Simulation summary

According to r²SCAN, La2Ir4ZnAs3 [P-4m2] has a permittivity at 633 nm (ε1) of 5.7 and a permittivity at 633 nm (ε2) of 18. According to r²SCAN, CaHfAu4 [P4/mmm, no. 123] has a permittivity at 633 nm (ε1) of -1.5 and a permittivity at 633 nm (ε2) of 13. According to r²SCAN, Li4Mg2HgTl [P-4m2, no. 115] has a permittivity at 633 nm (ε1) of -4.3 and a permittivity at 633 nm (ε2) of 2.5. According to r²SCAN, LaYBiO2 [I4mm, no. 107] has a permittivity at 633 nm (ε1) of 1.9 and a permittivity at 633 nm (ε2) of 0.53. At the r²SCAN level, RhRuO4 [Cmmm, no. 65] shows a permittivity at 633 nm (ε1) of 0.40 and a permittivity at 633 nm (ε2) of 6.8. According to r²SCAN, La3Cu2Ag [P-3m1, no. 164] has a permittivity at 633 nm (ε1) of -2.4 and a permittivity at 633 nm (ε2) of 14. According to r²SCAN, Sr2Ca6Pt [Fm-3m, no. 225] has a permittivity at 633 nm (ε1) of -8.0 and a permittivity at 633 nm (ε2) of 6.6. At the r²SCAN level, CaCu4Au [F-43m, no. 216] shows a permittivity at 633 nm (ε1) of -6.8 and a permittivity at 633 nm (ε2) of 15. At the r²SCAN level, Ni3RhZn4 [Pmmm, no. 47] shows a permittivity at 633 nm (ε1) of -7.3 and a permittivity at 633 nm (ε2) of 19. According to r²SCAN, AgCu2O4 [I41/a] has a permittivity at 633 nm (ε1) of 7.6 and a permittivity at 633 nm (ε2) of 11. According to r²SCAN, TiVB2 [Amm2, no. 38] has a permittivity at 633 nm (ε1) of 5.0 and a permittivity at 633 nm (ε2) of 20. At the r²SCAN level, La4CO2S [P2/m] shows a permittivity at 633 nm (ε1) of -0.20 and a permittivity at 633 nm (ε2) of 4.2. According to r²SCAN, RbCuTiSe2S [Cmcm, no. 63] has a permittivity at 633 nm (ε1) of 0.42 and a permittivity at 633 nm (ε2) of 8.8. At the r²SCAN level, GdTl [P4/mmm, no. 123] shows a permittivity at 633 nm (ε1) of 2.9 and a permittivity at 633 nm (ε2) of 20. At the r²SCAN level, CaMgIn [P-62m, no. 189] shows a permittivity at 633 nm (ε1) of -11 and a permittivity at 633 nm (ε2) of 20. At the r²SCAN level, AgIn2Ga [P4/mmm, no. 123] shows a permittivity at 633 nm (ε1) of -39 and a permittivity at 633 nm (ε2) of 22.